Calculated properties

r2SCAN with HSE06 band edges run on Mg gate on HfSiO4 (remark: a learned potential made the glass; doubtful) finished: Schottky barrier to the valence band = 5.159 eV
r²SCAN run on film of PtAl2 on AlN(000-1) finished: areal energy density of the interface = 2.02 J m⁻²
HSE06 + SOC run on Al0.5In0.5As/GaSb0.5As0.5 heterojunction, coherently strained to (001)-oriented InP finished: conduction band offset ΔEc (positive if lower in Al0.5In0.5As) = -0.022 eV, valence band offset ΔEv (positive if lower in GaSb0.5As0.5) = -0.667 eV, theoretical energy gap of Al0.5In0.5As = 1.429 eV, theoretical energy gap of GaSb0.5As0.5 = 0.741 eV
r2SCAN+rVV10 run on tetragonal HfH2(101)/orthorhombic LaInO3(110) (remark: this method failed a lab check: work of separation) finished: interface separation energy = 2.12 J m⁻²
r2SCAN+rVV10 run on Ni(111) on Sr-ended orthorhombic perovskite-type SrZrO3(010) finished: interface spacing = 2.35 Å
r2SCAN+rVV10 run on Pm-3m HoHg(100) on Pbca HfO2(010) (remark: this method failed a lab check: work of separation) finished: interface separation energy = 3.62 J m⁻²
r2SCAN+rVV10 run on Cu3Au(111) on B-type pentoxide-type Nb2O5(111) finished: interface spacing = 1.85 Å
HSE06 + SOC run on Si0.375Ge0.625/Si on Si(001) finished: conduction band offset ΔEc (positive if lower in Si0.375Ge0.625) = -0.227 eV, valence band offset ΔEv (positive if lower in Si) = 0.657 eV, theoretical energy gap of Si0.375Ge0.625 = 0.693 eV, theoretical energy gap of Si = 1.123 eV
r2SCAN with hybrid band edges run on amorphous Al0.6La0.4O0.91N0.39 on GaN (remark: a learned potential made the glass; this method failed a lab check: barrier for electrons) finished: ΔEc (Al0.6La0.4O0.91N0.39 relative to GaN) = 1.684 eV
r2SCAN+rVV10 run on D88 Ti5Si3(10-10)/tetragonal GeO2(100) (remark: this method failed a lab check: work of separation) finished: interface separation energy = 4.77 J m⁻²
r2SCAN+rVV10 run on cubic TiRu(100)/tetragonal MgSiAs2(101) (remark: this method failed a lab check: work of separation) finished: interface separation energy = 3.29 J m⁻²
r2SCAN with HSE06 band edges run on CrPb gate on Al2O3 (remark: a learned potential made the glass; doubtful) finished: Schottky barrier to the valence band = 4.044 eV
r2SCAN with HSE06 band edges run on film of Sc5Pb3 on GaSb(100) (remark: this method failed its lab check) finished: Schottky barrier to the conduction band = 0.16 eV, Schottky barrier to the valence band = 0.38 eV
r2SCAN+rVV10 run on hexagonal Pr(0001)/anti-Ruddlesden–Popper Ca4Bi2O(001) (remark: this method failed a lab check: work of separation) finished: interface separation energy = 1.03 J m⁻²
r2SCAN+rVV10 run on Cmcm ZrGe2(021) on C2/c ZnSiO3(010) finished: minimum interfacial distance = 2.17 Å, potential step due to the interface dipole = 0.27 eV
r2SCAN with HSE06 band edges run on film of LaSn3 on AlSb(001) (remark: this method failed its lab check) finished: Schottky barrier to the conduction band = 0.75 eV, Schottky barrier to the valence band = 0.82 eV
HSE06 run on Si-site Sb at the interface of TiSi2(111) (C54 structure) with silicon (001), sheet concentration of 1.12×10¹⁴ atoms/cm² (remark: an idealized interface; the same calculation in r2SCAN failed its lab check) finished: ΔΦBn (doped − undoped) = -0.01 eV
r2SCAN+rVV10 run on orthorhombic Sr2Sn(001)/tetragonal MnO2(101) finished: interface separation energy = 3.16 J m⁻², minimum interfacial distance = 2.13 Å, potential step due to the interface dipole = -3.48 eV
r²SCAN run on a-SiO2/largely crystalline HfO2 stack with a dipole layer of 75% Ce/25% Gd oxide (remark: a learned potential made the glass) finished: threshold voltage shift = -0.508 V, thickness increment Δt = 2.910 Å, energy per cation relative to the crystalline oxide = 0.332 eV
r2SCAN+rVV10 run on phosphorene on Mo0.75W0.25S2 finished: interlayer adhesion energy = 18.97 meV/Å², interlayer separation = 3.433 Å, interface dipole barrier = -0.015 eV
r2SCAN+rVV10 run on tetragonal Rb2CaH4(001)/tetragonal CaO2(001) finished: interface separation energy = 0.53 J m⁻², minimum interfacial distance = 2.36 Å, potential step due to the interface dipole = -0.96 eV
r2SCAN+rVV10 run on cubic CoO(100)/tetragonal GeO2(110) finished: interface separation energy = 1.15 J m⁻², minimum interfacial distance = 2.03 Å, potential step due to the interface dipole = -1.61 eV
r2SCAN+rVV10 run on tetragonal YB4(100)/emplectite BiCuS2(100) finished: minimum interfacial distance = 1.84 Å, potential step due to the interface dipole = 0.16 eV
r²SCAN run on film of Hf on AlGaSb2(110) finished: areal energy density of the interface = 0.20 J m⁻²